{"compound": "dissociative ionization of gaseous Mo(C6H6) to Mo + C6H6⁺ + 2 e⁻ by electron impact", "method": "PBE0-D3(BJ)//ωB97X-D3(BJ)", "remark": "not checked against measurements", "thermochemical threshold at 0 K [eV]": 10.00}
{"compound": "polar orthorhombic (Pca21) Hf0.25Zr0.75O2 with Ce on 6.25% of the cation sites", "system": "stress-free, one quasi-random Zr23Hf7Ce2O64 cell", "method": "DFT-LDA", "unit-cell parameter a [Å]": 5.223, "lattice parameter b [Å]": 5.034, "c lattice parameter [Å]": 5.051}
{"compound": "Cu2O(100) with 5.6 bridging OH per nm² (a model of copper's native oxide)", "system": "MoCl5 adsorbed on a full inhibitor layer of butylphosphonic acid (bound by BuPO3H2 + OH* → PC4H10O3* + H2O; 5.6 per nm²), less one molecule per cell,, 1.43 nm² cell", "method": "r2SCAN+rVV10", "remark": "its electronic state is in doubt; the adsorbed precursor is ionized, so this holds only at about one per cell; the reference layer relaxed to a lower form", "shortest distance from the molecule's Cl to an inhibitor's H [Å]": 2.66, "Δz of the precursor's Mo from the undisturbed layer's top heavy atom, positive above it [Å]": 0.4, "adsorbate net charge from Bader analysis [e]": -0.59}
{"compound": "Cl on Se's site beside Cl on Se's site in the same plane in free-standing monolayer 2H-WSe2", "method": "r2SCAN+rVV10", "remark": "such values missed their lab check", "acceptor ionization energy (1−/0) [eV]": 1.63, "(1−/0) CTL below the CBM [eV]": 0.08, "(0/-1) transition level referenced to vacuum [eV]": -3.72}
{"compound": "P21/c monoclinic Hf0.5Zr0.5O2 with 12.5% La and 6.25% Ce cation-site substitution and 3.12% compensating O-site vacancies", "system": "stress-free, one quasi-random Hf13Zr13La4Ce2O62 cell", "method": "r2SCAN meta-GGA", "remark": "not checked against measurements", "shortest edge length of the pseudo-cubic unit cell [Å]": 5.237, "pseudocubic lattice parameter b_pc, with a_pc ≤ b_pc ≤ c_pc [Å]": 5.280, "pseudocubic long-axis length [Å]": 5.376}
{"compound": "La-substituted Al0.67Sc0.33N in the layered hexagonal phase, kept flat, with La at 8.33% cation-site occupancy", "system": "clamped to the wurtzite phase's (0001) plane at +1% biaxial strain, one quasi-random Al28Sc16La4N48 cell", "method": "DFT-LDA", "remark": "not checked against measurements", "relative energy with respect to the wurtzite film [meV per formula unit]": 207.0}
{"compound": "pseudomorphic Fe on graphene", "system": "2 monolayers", "method": "r2SCAN+rVV10", "workfunction [eV]": 5.23, "minimum first-layer–substrate C distance [Å]": 2.14, "atoms-in-molecules (AIM) charge per atom of the first layer [e]": 0.19, "layer-resolved Hirshfeld spin moment per atom of the top layer, absolute value [μ_B]": 2.78, "top-layer d-band center, ε_d − E_F [eV]": -1.12}
{"compound": "Ir substituting for Ti in amorphous TiSi", "system": "mean over sites", "method": "RPBE on r2SCAN geometries", "remark": "not checked against measurements; a learned potential made the glass; some hops differ from the host atom's; sites were chosen for an easy hop of the host's atom", "attractive interaction energy with a neighbouring Ti vacancy (negative if repulsive) [eV]": -0.15, "activation energy of the vacancy hop relative to that of Ti itself (difference in barriers minus vacancy binding) [eV]": 0.04}
{"compound": "dissociative electron capture by gaseous CHF2CF2CH2F to form the CHF2CF2⁻ anion and neutral CH2F", "system": "parent molecule: 1,1,2,2,3-pentafluoropropane", "method": "B2GP-PLYP-D3(BJ)//ωB97X-D3(BJ)", "remark": "not checked against measurements", "thermochemical threshold at 0 K [eV]": 2.40}
{"compound": "zinc oxide (ZnO)", "space_group": "P63mc", "system": "wurtzite structure, in shear on (11-22) along [-1-123], other stresses relaxed", "method": "DFT (PBEsol)", "remark": "not checked against measurements", "engineering shear strain γ at the ideal shear strength [%]": 24.5}
{"compound": "free-standing (-101) slab of monoclinic (P21/c) ZrO2 with 8 cation layers", "system": "with 2 H2O taken up on each face per 35 Å² cell", "method": "one-shot HSE06 on r2SCAN+rVV10 orbitals and geometries", "remark": "not checked against measurements; sensitive to the arrangement of H", "Δ(E_vac − E_VBM) relative to the bare film (bulk VBM, mean of the two faces) [eV]": -0.09}
{"compound": "CO2 adsorbed on Si-terminated PtSi(011) (axes b < a < c)", "method": "detailed balance with unit sticking on optB88-vdW//rev-vdW-DF2", "remark": "the same calculation in rev-vdW-DF2 missed its lab check on binding energies", "base-10 logarithm of the desorption rate constant in s⁻¹ at 200 °C": 10.7, "base-10 logarithm of the desorption rate constant in s⁻¹ at 300 °C": 11.6, "base-10 logarithm of the desorption rate constant in s⁻¹ at 400 °C": 12.2}
{"compound": "CHCCCHO(a) → CCCHO(a) + CH(a) on the molybdenum (110) surface", "method": "rev-vdW-DF2", "remark": "this method missed its lab check", "activation barrier relative to the adsorbed reactant [eV]": 0.72}
{"compound": "gaseous SO2Br2", "system": "name: dibromodioxosulfur", "method": "ωB97M-V without VV10//ωB97X-D3(BJ)", "magnitude of the dipole moment [D]": 2.22}
{"compound": "amorphous InGaZnO4 (cooled at 270 K/ps)", "system": "O atom (bonded to 1 In, 1 Ga and 1 Zn at 1.84 to 2.08 Å), defect-free, quenched sample 6", "method": "LAK on r2SCAN geometries", "remark": "such values missed their lab check; a learned potential made the glass", "C_Q(¹⁷O) [MHz]": 4.10}
{"compound": "N on C's site in a stack of monoclinic HfO2(001) between Ti3AlC(001) electrodes", "system": "2.1 Å inside the electrode from interface 1, at a site bonded to 6 Ti, 7.5×10¹³ per cm²", "method": "DFT (PBEsol)", "remark": "one site in one model; the oxide holds a little charge at the Fermi level; only its sign was checked against measurements", "change in the barrier to electrons at the gate electrode (positive when the effective work function goes up) [eV]": 0.00}
{"compound": "gaseous LaS", "system": "name: lanthanum monosulfide", "method": "ωB97M-V//ωB97X-D3(BJ)", "remark": "not checked against measurements", "vertical IP [eV]": 5.50, "IP_ad [eV]": 5.43, "vertical first electron affinity [eV]": 1.34, "adiabatic electron affinity E_ea [eV]": 1.37, "negative-ion vertical detachment energy [eV]": 1.41}
{"compound": "amorphous SiO2 with a surface Si-CH3 density of 4.1 nm⁻²", "method": "PBEsol ΔSCF on r2SCAN+rVV10 geometries", "remark": "its lab check passed, but had no case like this; one small patch, and a learned potential made the glass", "interior Si 2p3/2 XPS peak position (ca. 5 Å deep) on a vacuum-referenced binding-energy scale calibrated with one measured line [eV]": 107.83, "interior O 1s XPS peak position (ca. 5 Å deep) on a vacuum-referenced binding-energy scale calibrated with one measured line [eV]": 537.31}
{"compound": "clean Ge(001)-(2×1)", "system": "reaction Si3H8(g) → Si2H5* + SiH3* (dissociative adsorption; the two halves go to facing atoms of two dimer rows) at whichever two nearby dimer atoms give the lowest path (bare Ge and bare Ge), 2.56 nm² cell", "method": "RPBE//r2SCAN+rVV10", "remark": "r2SCAN+rVV10 missed its lab check on barriers", "forward reaction barrier from the adsorbed state [eV]": 0.65, "TS energy vs. separated reactants [eV]": 0.94, "reverse activation barrier E_a(rev) [eV]": 1.42, "overall activation energy, largest rise from any state to a later one [eV]": 0.94}
{"compound": "gas-phase dissociation GaMe2(Me-amd) → GaMe2 + Me-amd", "system": "Me-amd: N,N'-dimethylacetamidinato", "method": "ωB97M-V//ωB97X-D3(BJ)", "remark": "not checked against measurements", "bond strength (BDE, 0 K) [eV]": 4.15}
{"compound": "ordered Hf0.5Zr0.5O2", "space_group": "Pc", "system": "iron substituting for hafnium, polar orthorhombic phase, Hf and Zr in alternate (001) planes, charge +2, spin 2, about C1 symmetry, nucleus: Hf with 7 O at 2.10 to 2.23 Å, 3.7 Å from the atom with the most spin", "method": "r2SCAN on HSE06 geometries", "remark": "a lower, rearranged state exists; the ground state is unsure", "N↑ − N↓ in the atom's Voronoi cell [electrons]": -0.005}
{"compound": "amorphous In-Zn-O with In:Zn = 2:1", "system": "O atom (bonded to 3 In and 1 Zn; 3.46 Å from the defect) at interstitial H (charge +1; as a hydroxyl; nearest metals In at 2.4 Å, In at 2.7 Å, In at 2.8 Å, In at 2.9 Å and In at 3.3 Å)", "method": "r2SCAN meta-GGA", "remark": "not checked against measurements; a learned potential made the glass; without the cell's charged background, about 0.2 eV higher per unit of positive charge; with the core hole its sign may differ", "O 1s BE shift (initial state only) vs. mean O BE of the defect-free film [eV]": 0.05, "initial-state O 1s core-level binding energy shift relative to the same atom in the defect-free structure [eV]": 0.23}
{"compound": "Mo(CO)6 adsorbed on Si-terminated Mo3Si(110)", "method": "rev-vdW-DF2", "remark": "this method missed its lab check", "ΔE_ads (negative for stable adsorption) [eV]": -0.39, "formation energy relative to Mo(s), CH4(g), H2O(g) and H2(g) [eV]": 11.04}
{"compound": "neutral Mg atom interacting with a neutral Te atom in vacuum", "system": "lowest electronic state found, relative to the separate atoms", "method": "scalar-relativistic ωB97M-V", "remark": "not checked against measurements", "energy relative to the separated atoms at R = 0.2 Å [eV]": 11005.9, "energy relative to the separated atoms at R = 0.25 Å [eV]": 6787.8, "energy relative to the separated atoms at R = 0.3 Å [eV]": 4516.7, "energy relative to the separated atoms at R = 0.35 Å [eV]": 3151.1, "energy relative to the separated atoms at R = 0.45 Å [eV]": 1613.2, "energy relative to the separated atoms at R = 0.5 Å [eV]": 1193.3}
{"compound": "clean (0001) surface of ruthenium", "system": "reaction [C2H2N3]H* + HfCp(NMe2)3 → [C2H2N3]Hf(C5H5)(NMe2)2* + HNMe2 (HfCp(NMe2)3 = (cyclopentadienyl)tris(dimethylamido)hafnium) at a full inhibitor layer of 1,2,4-triazole (bound by triazole → C2H3N3*; 3.8 per nm²), less one molecule per cell,, 1.57 nm² cell, gas at 10 Pa", "method": "transition-state theory on rev-vdW-DF2//r2SCAN+rVV10", "remark": "not checked against measurements; an unconfirmed saddle; with estimated vibrations", "Arrhenius activation energy for reaction from the adsorbed state (250 °C) [eV]": 0.26, "log10[k(250 °C)/s⁻¹] for the adsorbed precursor state reacting": 5.8, "log10 k_r (reverse reaction, k_r in s⁻¹) at 250 °C": 7.1, "log10 of the reaction probability per surface collision at 250 °C": -4.3}
{"compound": "gas-phase dissociation AlMe(dmae)⁺ → AlMe⁺ + dmae", "system": "dmae: 2-dimethylaminoethoxo", "method": "ωB97M-V//ωB97X-D3(BJ)", "remark": "not checked against measurements", "dissociation energy at 0 K [eV]": 6.88}
{"compound": "HfF4(100) + 1 HfF4 unit", "system": "reaction Hf* + 4 F* + Sn(acac)2(g) → HfF3(acac)(g) + SnF(acac)(g) at the added Hf atom (originally bonded to 6 F), 1.52 nm² cell", "method": "RPBE//r2SCAN+rVV10", "remark": "r2SCAN+rVV10 missed its lab check on which materials etch", "ΔE_overall per atom removed [eV]": -0.64}
{"compound": "Ga vacancy near the interface of coherently strained Al0.5Ga0.5N on GaN(0001)", "system": "6.0 Å into the Al0.5Ga0.5N from interface 2, the N face, (000-1), of GaN against Al0.5Ga0.5N, at a site bonded to 4 N", "method": "HSE06 hybrid DFT", "remark": "one site in one model", "total spin magnetization in charge state -1 [μ_B]": 2, "shortest N···N separation across the vacancy, charge state -1 [Å]": 3.47, "maximum Hirshfeld spin moment on a single atom (N), charge state -1 [μ_B]": 0.72}
{"compound": "adsorbate-free Si(001)-(2×1) strained biaxially by −1.5% in the surface plane", "system": "reaction PH3(g) → PH2* + H* (dissociative adsorption) at the two atoms of one dimer (bare Si and bare Si), 2.29 nm² cell", "method": "transition-state theory on rev-vdW-DF2//r2SCAN+rVV10", "remark": "r2SCAN+rVV10 missed its lab check on barriers", "log10 k_ads→TS (k in s⁻¹) at 1000 °C": 10.1}
{"compound": "gas-phase dissociative ionization e⁻ + MoMeF5 → MoMeF4 + F⁺ + 2 e⁻", "method": "ωB97M-V//ωB97X-D3(BJ)", "remark": "not checked against measurements", "thermochemical threshold at 0 K [eV]": 20.53}
{"compound": "amorphous In-Zn-O with In:Zn = 1:1", "system": "Zn atom (bonded to 4 O; 3.22 Å from the defect) at an O vacancy holding two H (charge 0; as two H on metals; the missing O was bonded to 3 In and 1 Zn; nearest metals Zn at 1.9 Å, In at 2.1 Å, In at 2.2 Å, In at 2.7 Å and Zn at 3.2 Å)", "method": "r2SCAN meta-GGA", "remark": "such values missed their lab check; a learned potential made the glass", "⁶⁷Zn quadrupolar coupling constant C_Q [MHz]": 27.2, "EFG tensor asymmetry": 0.32}
{"compound": "gas-phase dissociative ionization e⁻ + InH2(tBu) → InH(tBu) + H⁺ + 2 e⁻", "method": "PBE0-D3(BJ)//ωB97X-D3(BJ)", "remark": "not checked against measurements", "thermochemical threshold at 0 K [eV]": 16.44}